Computed values

Formula  Symmetry  System  Functional  Energy of the lowest plasmon for the best-conducting or the mean polarisation [eV]
Zn₆Rh₄Sr  P6̄m2  wavelength: 633, thickness: 10  PBEsol, for the best-conducting or the mean polarisation  12.30